Simulation summary

crystal  symmetry  system  functional  largest lasting magnetic moment of any d shell in the paramagnetic regime [Bohr magnetons]  max. instantaneous d moment [Bohr magnetons]  ratio of the quasiparticle effective mass to the band mass
Nb2AlC  R-3m  (0001)-plane biaxial strain: +3%  PBEsol+DMFT  0.067  1.702  1.080
TaMoAu2  Cmmm  -  PBEsol+DMFT  0.206  1.773  1.094